DFT results

* Ti6TaMoCu4 (space group I4/mmm): PET-OMat-S (machine-learned potential) heat of formation -0.05 eV atom⁻¹
* Ba3La3YO9 (space group R3): mBEEF (remark: doubtful: it includes the strain energy of another functional's geometry) heat of formation -3.41 eV atom⁻¹
* ordered Cd0.6Zn0.4Te (space group Cm): r2SCAN+rVV10 (remark: doubtful: it includes the strain energy of another functional's geometry) heat of formation -0.51 eV atom⁻¹
* ordered NaSe0.25S0.75 (space group P3m1): SevenNet-0 (machine-learned potential) heat of formation -0.83 eV atom⁻¹
* IrRhAl4 (space group C2/m): MACE-MPA-0 (machine-learned potential) heat of formation -0.76 eV atom⁻¹
* TiNb5Co4Ni2 (space group Imm2): BEEF-vdW (remark: doubtful: it includes the strain energy of another functional's geometry) heat of formation -0.16 eV atom⁻¹
* BaSr2Pb2Nb4O15 (space group P3m1): HSE06 heat of formation -2.71 eV atom⁻¹
* ordered Cs0.5Rb0.5CO (space group Cmcm): revTPSS (remark: doubtful: it includes the strain energy of another functional's geometry) heat of formation -0.85 eV atom⁻¹
* La4Sc4Ge4CN (space group Cmmm): BEEF-vdW (remark: doubtful: it includes the strain energy of another functional's geometry) heat of formation -1.01 eV atom⁻¹
* IrSb2 (space group P21/c): PBEsol heat of formation -0.39 eV atom⁻¹
* HfRhAs (space group P-62m): MS1 (remark: doubtful: it includes the strain energy of another functional's geometry) heat of formation -1.00 eV atom⁻¹
* In6GaBi (space group P4/mmm): PBEsol heat of formation 0.02 eV atom⁻¹
* BiSnO2Br (space group Fmm2): PBEsol heat of formation -1.30 eV atom⁻¹
* NiAg2Cu3Ir (space group Cm): BLYP (remark: doubtful: it includes the strain energy of another functional's geometry) heat of formation 0.28 eV atom⁻¹
* CoNiCuAl3 (space group P4mm): SOGGA (remark: doubtful: it includes the strain energy of another functional's geometry) heat of formation -0.51 eV atom⁻¹
* ScIrCoIn (space group F-43m): PET-OMat-S (machine-learned potential) heat of formation -0.44 eV atom⁻¹